Simulation summary

Formula & Space group & Theory & a-axis lattice constant [Å] & Lattice parameter c [Å] \\
\hline
rhombohedral TaTe2H & #160 & r2SCAN+D3(BJ) & 3.591 & 21.99 \\